Relaxed structures from a DFT study of Mn on Au's site at the coherent twin boundary on (111) in Au (Fm-3m)

They can include metastable forms and reference structures, such as a clean host or a free molecule. Learned potentials proposed many of the starting structures, and made any amorphous part.

A guest at one site (Au167Mn, net moment 4.5 μB), relaxed in r2SCAN:
168
Lattice="8.7494 -5.0515 0 0 10.1029 0 0 0 33.4003" pbc="T T T"
Au 2.916 0.019 0
Au 1.475 2.516 0
Au 4.358 2.516 0
Au 5.833 -3.368 2.352
Au 1.476 -0.811 2.352
Au 4.357 -0.811 2.352
Au 7.291 -0.842 2.352
Au 0.035 1.684 2.352
Mn 2.916 1.684 2.354
Au 5.798 1.684 2.352
Au 1.476 4.179 2.352
Au 4.357 4.179 2.352
Au 7.291 4.209 2.352
Au 0 6.735 2.352
Au 2.916 6.735 2.352
Au 7.294 -4.209 4.728
Au 5.831 -1.681 4.728
Au 8.745 -1.681 4.737
Au 7.288 0.842 4.728
Au 1.474 0.851 4.705
Au 4.358 0.851 4.705
Au 2.916 3.349 4.705
Au 5.838 3.37 4.737
Au 1.459 5.891 4.728
Au 4.373 5.891 4.728
Au 0.002 8.422 4.728
Au 2.916 8.414 4.737
Au 4.376 -2.523 7.126
Au 7.292 -2.528 7.126
Au 2.916 0.004 7.12
Au 5.836 -0.002 7.125
Au 1.462 2.524 7.12
Au 4.371 2.524 7.12
Au 7.29 2.523 7.126
Au 8.747 5.05 7.125
Au 0.003 5.052 7.126
Au 2.916 5.055 7.125
Au 5.83 5.052 7.126
Au 1.456 7.58 7.126
Au 7.29 -4.209 9.521
Au 2.916 -1.683 9.518
Au 5.833 -1.685 9.521
Au 1.458 0.842 9.517
Au 4.375 0.842 9.517
Au 7.292 0.842 9.521
Au 0 3.367 9.518
Au 2.916 3.368 9.517
Au 5.833 3.367 9.518
Au 1.458 5.894 9.521
Au 4.375 5.894 9.521
Au 0 8.418 9.521
Au 5.833 -3.368 11.905
Au 1.458 -0.841 11.902
Au 4.374 -0.841 11.902
Au 7.291 -0.842 11.902
Au 0.001 1.684 11.902
Au 2.916 1.684 11.901
Au 5.832 1.684 11.902
Au 1.459 4.209 11.902
Au 4.374 4.209 11.902
Au 7.291 4.21 11.902
Au 0 6.735 11.905
Au 2.916 6.735 11.902
Au 4.374 -2.525 14.286
Au 7.292 -2.526 14.286
Au 0 0 14.286
Au 2.916 0 14.286
Au 5.833 0 14.286
Au 1.459 2.526 14.286
Au 4.374 2.526 14.286
Au 7.29 2.526 14.286
Au 0 5.051 14.286
Au 2.916 5.051 14.286
Au 5.833 5.051 14.286
Au 1.459 7.578 14.286
Au 7.291 -4.209 16.668
Au 2.916 -1.684 16.669
Au 5.833 -1.684 16.668
Au 1.458 0.842 16.669
Au 4.375 0.842 16.669
Au 7.291 0.842 16.668
Au 0 3.368 16.669
Au 2.916 3.368 16.669
Au 5.833 3.368 16.669
Au 1.458 5.893 16.668
Au 4.375 5.893 16.668
Au 0 8.419 16.668
Au 5.833 -3.368 19.052
Au 1.458 -0.842 19.053
Au 4.375 -0.842 19.053
Au 7.291 -0.842 19.052
Au 0 1.684 19.053
Au 2.916 1.684 19.052
Au 5.833 1.684 19.053
Au 1.458 4.21 19.053
Au 4.375 4.21 19.053
Au 7.291 4.21 19.052
Au 0 6.735 19.052
Au 2.916 6.735 19.052
Au 4.375 -2.526 21.436
Au 7.291 -2.526 21.436
Au 0 0 21.436
Au 2.916 0 21.435
Au 5.833 0 21.436
Au 1.458 2.526 21.435
Au 4.374 2.526 21.435
Au 7.291 2.526 21.436
Au 0 5.052 21.436
Au 2.916 5.052 21.436
Au 5.833 5.052 21.436
Au 1.458 7.577 21.436
Au 7.291 -4.21 23.83
Au 2.916 -1.684 23.829
Au 5.833 -1.684 23.83
Au 1.459 0.842 23.829
Au 4.374 0.842 23.829
Au 7.291 0.842 23.83
Au 0 3.368 23.829
Au 2.916 3.367 23.829
Au 5.833 3.368 23.829
Au 1.458 5.893 23.83
Au 4.375 5.893 23.83
Au 0 8.419 23.83
Au 4.374 -2.525 26.224
Au 7.292 -2.526 26.224
Au 0.002 0.001 26.223
Au 2.916 0 26.226
Au 5.831 0.001 26.223
Au 1.459 2.526 26.226
Au 4.374 2.526 26.226
Au 7.29 2.526 26.224
Au 2.916 5.05 26.223
Au 0 5.051 26.224
Au 5.833 5.051 26.224
Au 1.459 7.578 26.224
Au 5.833 -3.368 28.605
Au 1.459 -0.842 28.609
Au 4.374 -0.842 28.609
Au 7.289 -0.84 28.603
Au 0 1.684 28.609
Au 2.916 1.684 28.609
Au 5.833 1.684 28.609
Au 1.458 4.209 28.609
Au 4.375 4.209 28.609
Au 7.294 4.211 28.603
Au 0 6.735 28.605
Au 2.916 6.732 28.603
Au 7.292 -4.208 30.99
Au 5.831 -1.684 30.99
Au 8.748 -1.683 30.991
Au 1.461 0.843 30.995
Au 4.372 0.843 30.995
Au 7.291 0.843 30.99
Au 2.916 3.365 30.995
Au 5.834 3.368 30.991
Au 1.457 5.892 30.99
Au 4.376 5.892 30.99
Au 0.002 8.419 30.99
Au 2.916 8.418 30.991
Au 4.373 -2.523 33.376
Au 7.294 -2.526 33.376
Au 5.838 -0.003 33.367
Au 7.288 2.525 33.376
Au 0.002 5.049 33.376
Au 5.831 5.049 33.376
Au 8.745 5.049 33.367
Au 2.916 5.057 33.367
Au 1.459 7.58 33.376

A guest at one site (Au167Mn, net moment 4.6 μB), relaxed in r2SCAN:
168
Lattice="8.7494 -5.0515 0 0 10.1029 0 0 0 33.4003" pbc="T T T"
Au 5.832 -3.367 2.356
Au 1.456 -0.841 2.362
Au 4.373 -0.841 2.354
Au 7.291 -0.844 2.354
Au 0 1.681 2.362
Au 2.917 1.684 2.356
Au 5.835 1.684 2.354
Au 1.459 4.208 2.354
Au 4.376 4.211 2.354
Au 7.294 4.211 2.362
Au 0 6.735 2.356
Au 2.915 6.736 2.354
Au 2.92 -1.686 4.735
Au 5.833 -1.685 4.738
Au 4.373 0.842 4.738
Au 7.292 0.843 4.738
Au 0 3.372 4.735
Au 2.916 3.366 4.738
Au 5.829 3.365 4.735
Au 1.457 5.895 4.738
Au 4.376 5.894 4.738
Au 7.308 -4.219 4.768
Au 1.442 0.832 4.768
Au 0 8.438 4.768
Au 7.312 -2.554 7.128
Au 4.379 -2.528 7.128
Mn 0 0 7.128
Au 2.881 -0.004 7.128
Au 5.833 0 7.128
Au 1.437 2.497 7.128
Au 4.37 2.523 7.128
Au 7.305 2.558 7.128
Au 5.868 5.047 7.128
Au 0 5.057 7.128
Au 2.916 5.051 7.128
Au 1.444 7.61 7.128
Au 7.308 -4.219 9.488
Au 2.92 -1.686 9.521
Au 5.833 -1.685 9.518
Au 1.442 0.832 9.488
Au 4.373 0.842 9.518
Au 7.292 0.843 9.518
Au 0 3.372 9.521
Au 2.916 3.366 9.518
Au 5.829 3.365 9.521
Au 1.457 5.895 9.518
Au 4.376 5.894 9.518
Au 0 8.438 9.488
Au 5.832 -3.367 11.9
Au 1.456 -0.841 11.894
Au 4.373 -0.841 11.903
Au 7.291 -0.844 11.903
Au 0 1.681 11.894
Au 2.917 1.684 11.9
Au 5.835 1.684 11.903
Au 1.459 4.208 11.903
Au 4.376 4.211 11.903
Au 7.294 4.211 11.894
Au 0 6.735 11.9
Au 2.915 6.736 11.903
Au 4.373 -2.525 14.288
Au 7.291 -2.527 14.282
Au 0 0 14.28
Au 2.916 0.001 14.282
Au 5.833 0 14.286
Au 1.458 2.525 14.282
Au 4.376 2.527 14.288
Au 7.292 2.526 14.282
Au 0 5.049 14.288
Au 2.916 5.051 14.286
Au 5.834 5.052 14.282
Au 1.457 7.577 14.282
Au 7.292 -4.21 16.666
Au 2.915 -1.683 16.668
Au 5.834 -1.685 16.668
Au 1.458 0.842 16.666
Au 4.374 0.842 16.668
Au 7.291 0.843 16.668
Au 0 3.366 16.668
Au 2.916 3.367 16.668
Au 5.834 3.368 16.668
Au 1.458 5.894 16.668
Au 4.376 5.893 16.668
Au 0 8.42 16.666
Au 5.833 -3.368 19.051
Au 1.458 -0.842 19.051
Au 4.375 -0.842 19.051
Au 7.291 -0.842 19.051
Au 0 1.683 19.051
Au 2.916 1.684 19.051
Au 5.833 1.684 19.051
Au 1.458 4.21 19.051
Au 4.375 4.209 19.051
Au 7.292 4.21 19.051
Au 0 6.735 19.051
Au 2.917 6.735 19.051
Au 4.375 -2.526 21.435
Au 7.291 -2.525 21.434
Au 0 0 21.436
Au 2.917 -0.001 21.434
Au 5.833 0 21.433
Au 1.458 2.526 21.434
Au 4.374 2.525 21.435
Au 7.29 2.526 21.434
Au 0 5.052 21.435
Au 2.916 5.051 21.433
Au 5.833 5.051 21.434
Au 1.459 7.577 21.434
Au 7.291 -4.209 23.828
Au 2.916 -1.684 23.828
Au 5.834 -1.684 23.828
Au 1.459 0.842 23.828
Au 4.374 0.841 23.828
Au 7.29 0.843 23.828
Au 0 3.367 23.828
Au 2.915 3.368 23.828
Au 5.833 3.368 23.828
Au 1.459 5.894 23.828
Au 4.375 5.892 23.828
Au 0 8.419 23.828
Au 4.375 -2.526 26.222
Au 7.291 -2.525 26.223
Au 0 0 26.221
Au 2.917 -0.001 26.223
Au 5.833 0 26.223
Au 1.458 2.526 26.223
Au 4.374 2.525 26.222
Au 7.29 2.526 26.223
Au 0 5.052 26.222
Au 2.916 5.051 26.223
Au 5.833 5.051 26.223
Au 1.459 7.577 26.223
Au 5.833 -3.368 28.606
Au 1.458 -0.842 28.605
Au 4.375 -0.842 28.606
Au 7.291 -0.842 28.606
Au 0 1.683 28.605
Au 2.916 1.684 28.606
Au 5.833 1.684 28.606
Au 1.458 4.21 28.606
Au 4.375 4.209 28.606
Au 7.292 4.21 28.605
Au 0 6.735 28.606
Au 2.917 6.735 28.606
Au 7.292 -4.21 30.991
Au 2.915 -1.683 30.989
Au 5.834 -1.685 30.989
Au 1.458 0.842 30.991
Au 4.374 0.842 30.989
Au 7.291 0.843 30.989
Au 0 3.366 30.989
Au 2.916 3.367 30.989
Au 5.834 3.368 30.989
Au 1.458 5.894 30.989
Au 4.376 5.893 30.989
Au 0 8.42 30.991
Au 4.373 -2.525 33.368
Au 7.291 -2.527 33.375
Au 0 0 33.377
Au 2.916 0.001 33.375
Au 5.833 0 33.371
Au 1.458 2.525 33.375
Au 4.376 2.527 33.368
Au 7.292 2.526 33.375
Au 0 5.049 33.368
Au 2.916 5.051 33.371
Au 5.834 5.052 33.375
Au 1.457 7.577 33.375

A guest at one site (Au167Mn, net moment 4.5 μB), relaxed in r2SCAN:
168
Lattice="8.7494 -5.0515 0 0 10.1029 0 0 0 33.4003" pbc="T T T"
Au 4.379 -0.845 2.35
Au 1.458 4.215 2.35
Au 7.286 4.207 2.35
Au 5.836 -3.368 2.358
Au 1.458 -0.822 2.383
Au 7.293 -0.845 2.358
Au 0.017 1.674 2.383
Au 2.899 1.674 2.383
Au 5.829 1.684 2.358
Au 4.373 4.207 2.358
Au 0.001 6.738 2.358
Au 2.915 6.738 2.358
Au 7.326 -4.209 4.735
Au 2.899 -1.654 4.735
Au 5.834 -1.684 4.735
Mn 1.458 0.842 4.741
Au 4.34 0.842 4.735
Au 7.291 0.842 4.733
Au 0.017 3.337 4.735
Au 2.899 3.337 4.735
Au 5.832 3.367 4.735
Au 1.458 5.894 4.735
Au 4.375 5.893 4.733
Au 0.018 8.449 4.735
Au 4.372 -2.524 7.12
Au 7.287 -2.523 7.135
Au 0.015 0.009 7.097
Au 2.901 0.009 7.097
Au 5.83 0.001 7.12
Au 1.458 2.508 7.097
Au 4.379 2.528 7.135
Au 7.294 2.528 7.12
Au 0 5.048 7.12
Au 2.916 5.048 7.12
Au 5.836 5.053 7.12
Au 1.458 7.572 7.135
Au 2.918 -1.682 9.519
Au 5.831 -1.683 9.518
Au 1.458 0.842 9.512
Au 4.374 0.84 9.519
Au 7.291 0.842 9.516
Au 0.002 3.368 9.519
Au 2.915 3.368 9.519
Au 5.835 3.369 9.518
Au 8.748 3.369 9.519
Au 1.458 5.891 9.518
Au 4.375 5.893 9.516
Au 7.292 5.892 9.519
Au 5.831 -3.366 11.902
Au 1.458 -0.842 11.899
Au 4.374 -0.841 11.902
Au 7.289 -0.841 11.902
Au 0 1.684 11.899
Au 2.916 1.684 11.899
Au 5.835 1.686 11.902
Au 1.458 4.208 11.902
Au 4.377 4.21 11.902
Au 7.292 4.21 11.902
Au 0.001 6.733 11.902
Au 2.916 6.733 11.902
Au 4.374 -2.525 14.286
Au 7.291 -2.526 14.284
Au 0.001 0 14.285
Au 2.916 0 14.285
Au 5.832 0.001 14.286
Au 1.458 2.525 14.285
Au 4.374 2.526 14.284
Au 7.292 2.526 14.286
Au 0 5.05 14.286
Au 2.917 5.05 14.286
Au 5.834 5.052 14.286
Au 1.458 7.577 14.284
Au 7.291 -4.21 16.669
Au 2.916 -1.684 16.669
Au 5.833 -1.684 16.667
Au 1.458 0.842 16.668
Au 4.374 0.842 16.669
Au 7.291 0.842 16.668
Au 0 3.367 16.669
Au 2.916 3.367 16.669
Au 5.833 3.367 16.667
Au 1.458 5.894 16.667
Au 4.375 5.893 16.668
Au 0 8.419 16.669
Au 5.833 -3.367 19.051
Au 1.458 -0.841 19.053
Au 4.375 -0.842 19.052
Au 7.291 -0.842 19.051
Au 0.001 1.683 19.053
Au 2.916 1.683 19.053
Au 5.833 1.684 19.051
Au 1.458 4.21 19.052
Au 4.375 4.209 19.051
Au 7.291 4.209 19.052
Au 0 6.735 19.051
Au 2.916 6.735 19.051
Au 4.374 -2.526 21.435
Au 7.291 -2.526 21.435
Au -0.001 0 21.435
Au 2.917 0 21.435
Au 5.833 0.001 21.435
Au 1.458 2.527 21.435
Au 4.375 2.526 21.435
Au 7.292 2.525 21.435
Au -0.001 5.051 21.435
Au 2.917 5.051 21.435
Au 5.833 5.052 21.435
Au 1.458 7.577 21.435
Au 7.291 -4.21 23.829
Au 2.917 -1.684 23.829
Au 5.833 -1.684 23.829
Au 1.458 0.842 23.826
Au 4.375 0.841 23.829
Au 7.291 0.842 23.83
Au 0 3.368 23.829
Au 2.916 3.368 23.829
Au 5.832 3.367 23.829
Au 1.458 5.894 23.829
Au 4.375 5.893 23.83
Au -0.001 8.419 23.829
Au 4.375 -2.526 26.224
Au 7.291 -2.526 26.223
Au 0.001 0 26.223
Au 2.916 0 26.223
Au 5.833 0 26.224
Au 1.458 2.525 26.223
Au 4.374 2.526 26.223
Au 7.291 2.526 26.224
Au 0 5.052 26.224
Au 2.916 5.052 26.224
Au 5.833 5.051 26.224
Au 1.458 7.578 26.223
Au 5.834 -3.368 28.606
Au 1.458 -0.841 28.608
Au 4.373 -0.841 28.605
Au 7.292 -0.843 28.606
Au 0 1.684 28.608
Au 2.916 1.684 28.608
Au 5.832 1.684 28.606
Au 1.458 4.208 28.605
Au 4.374 4.209 28.606
Au 7.293 4.211 28.605
Au 0 6.736 28.606
Au 2.916 6.736 28.606
Au 7.291 -4.209 30.992
Au 2.916 -1.684 30.992
Au 5.83 -1.682 30.986
Au 1.458 0.842 30.992
Au 4.374 0.843 30.992
Au 7.291 0.842 30.988
Au 0 3.367 30.992
Au 2.917 3.367 30.992
Au 5.835 3.369 30.986
Au 1.458 5.89 30.986
Au 4.375 5.893 30.988
Au 0.001 8.419 30.992
Au 7.29 -2.525 33.373
Au 0.003 0.001 33.378
Au 2.914 0.001 33.378
Au 5.832 0.002 33.372
Au 8.748 -0.001 33.372
Au 1.458 2.523 33.378
Au 4.376 2.526 33.373
Au 7.293 2.525 33.372
Au 2.918 5.05 33.372
Au 5.834 5.053 33.372
Au 1.458 7.576 33.373
Au 4.373 7.577 33.372

A guest at one site (Au167Mn, net moment 4.5 μB), relaxed in r2SCAN:
168
Lattice="8.7494 -5.0515 0 0 10.1029 0 0 0 33.4003" pbc="T T T"
Au 1.442 -0.832 2.322
Au 4.371 -0.841 2.346
Au 7.292 -0.845 2.346
Au 0 1.665 2.322
Au 5.835 1.686 2.346
Au 1.457 4.207 2.346
Au 4.378 4.21 2.346
Au 7.308 4.219 2.322
Au 2.914 6.738 2.346
Au 5.828 -3.365 2.355
Au 2.921 1.687 2.355
Au 0 6.73 2.355
Au 7.294 -4.211 4.727
Au 2.918 -1.685 4.731
Au 5.835 -1.683 4.732
Au 1.456 0.84 4.727
Au 4.374 0.84 4.732
Au 7.29 0.843 4.732
Au 0 3.369 4.731
Au 2.915 3.368 4.732
Au 5.832 3.367 4.731
Au 1.459 5.895 4.732
Au 4.375 5.892 4.732
Au 0 8.422 4.727
Au 4.378 -2.528 7.129
Au 7.292 -2.525 7.123
Au 0 0 7.124
Au 2.916 -0.001 7.123
Au 5.833 0 7.128
Au 1.457 2.526 7.123
Au 4.371 2.524 7.129
Au 7.29 2.526 7.123
Au 0 5.055 7.129
Au 2.916 5.051 7.128
Au 5.833 5.05 7.123
Au 1.459 7.578 7.123
Au 7.292 -4.21 9.519
Au 2.917 -1.684 9.519
Au 5.835 -1.684 9.521
Au 1.458 0.841 9.519
Au 4.373 0.841 9.521
Au 7.291 0.844 9.521
Au 0 3.368 9.519
Au 2.915 3.367 9.521
Au 5.833 3.368 9.519
Au 1.459 5.895 9.521
Au 4.376 5.892 9.521
Au 0 8.42 9.519
Au 5.833 -3.368 11.903
Au 1.458 -0.842 11.903
Au 4.374 -0.842 11.903
Au 7.292 -0.842 11.903
Au 0 1.684 11.903
Au 2.916 1.684 11.903
Au 5.833 1.684 11.903
Au 1.458 4.21 11.903
Au 4.375 4.209 11.903
Au 7.291 4.21 11.903
Au 0 6.736 11.903
Au 2.917 6.736 11.903
Au 4.375 -2.526 14.287
Au 7.291 -2.525 14.286
Au 0 0 14.287
Au 2.917 0 14.286
Au 5.833 0 14.285
Au 1.458 2.526 14.286
Au 4.375 2.526 14.287
Au 7.291 2.525 14.286
Au 0 5.052 14.287
Au 2.916 5.051 14.285
Au 5.833 5.051 14.286
Au 1.458 7.577 14.286
Au 7.291 -4.209 16.67
Au 2.916 -1.684 16.67
Au 5.833 -1.683 16.67
Au 1.458 0.842 16.67
Au 4.375 0.841 16.67
Au 7.291 0.842 16.67
Au 0 3.367 16.67
Au 2.916 3.368 16.67
Au 5.833 3.368 16.67
Au 1.459 5.894 16.67
Au 4.375 5.893 16.67
Au 0 8.419 16.67
Au 5.832 -3.367 19.052
Au 1.458 -0.842 19.053
Au 4.375 -0.842 19.053
Au 7.291 -0.842 19.053
Au 0 1.683 19.053
Au 2.917 1.684 19.052
Au 5.833 1.684 19.053
Au 1.458 4.209 19.053
Au 4.375 4.21 19.053
Au 7.292 4.21 19.053
Au 0 6.734 19.052
Au 2.916 6.735 19.053
Au 4.374 -2.526 21.437
Au 7.291 -2.526 21.435
Au 0 0 21.437
Au 2.916 0 21.435
Au 5.833 0 21.437
Au 1.459 2.525 21.435
Au 4.375 2.526 21.437
Au 7.292 2.526 21.435
Au 0 5.051 21.437
Au 2.916 5.051 21.437
Au 5.833 5.052 21.435
Au 1.458 7.577 21.435
Au 7.291 -4.21 23.832
Au 2.915 -1.683 23.829
Au 5.833 -1.684 23.83
Au 1.458 0.842 23.832
Au 4.374 0.842 23.83
Au 7.292 0.842 23.83
Au 0 3.366 23.829
Au 2.916 3.367 23.83
Au 5.835 3.369 23.829
Au 1.458 5.894 23.83
Au 4.375 5.894 23.83
Au 0 8.419 23.832
Au 4.372 -2.524 26.221
Au 7.291 -2.526 26.227
Au 0 0 26.227
Au 2.916 0.001 26.227
Au 5.833 0 26.223
Au 1.459 2.525 26.227
Au 4.377 2.527 26.221
Au 7.292 2.526 26.227
Au 0 5.048 26.221
Au 2.916 5.051 26.223
Au 5.833 5.052 26.227
Au 1.458 7.577 26.227
Au 5.832 -3.367 28.608
Au 1.456 -0.84 28.612
Au 4.374 -0.84 28.607
Au 7.29 -0.843 28.607
Au 0 1.681 28.612
Au 2.918 1.685 28.608
Au 5.834 1.683 28.607
Au 1.459 4.208 28.607
Au 4.375 4.211 28.607
Au 7.294 4.211 28.612
Au 0 6.734 28.608
Au 2.915 6.735 28.607
Au 7.308 -4.219 31.017
Au 2.921 -1.687 30.985
Au 5.835 -1.686 30.993
Au 1.442 0.832 31.017
Au 4.371 0.841 30.993
Au 7.292 0.845 30.993
Au 0 3.373 30.985
Au 2.914 3.365 30.993
Au 5.828 3.365 30.985
Au 1.457 5.897 30.993
Au 4.378 5.893 30.993
Au 0 8.438 31.017
Au 7.309 -2.556 33.37
Au 4.375 -2.526 33.37
Mn 0 0 33.37
Au 2.881 0 33.37
Au 5.833 0 33.37
Au 1.441 2.495 33.37
Au 4.375 2.526 33.37
Au 7.309 2.556 33.37
Au 0 5.052 33.37
Au 2.916 5.051 33.37
Au 5.868 5.051 33.37
Au 1.441 7.608 33.37
